Calculated properties

At the r²SCAN level, Y4Hf4Zn7Cd in I4/mmm (close pair) shows a shortest Cd···Cd pair distance d_min of 3.108 Å.
At the PET-OMat-S (machine-learned potential) level, the neutral V_S defect (next to 3 Zr) in Zr3NbS8 in R-3m, rhombohedral (24-atom supercell, referenced to the pure elements) (remark: doubtful: it includes the strain energy of another functional's geometry) shows a formation energy of 3.19 eV.